crystal; symmetry; case; theory; result
HfTiFe3As2; #160; -; HSE; calculated band gap Eg 1.53 eV
Ag7Ge; Fm-3m; +0.5% biaxial strain in the (001) plane; GGA-PBEsol; volume per atom 16.7 Å³/atom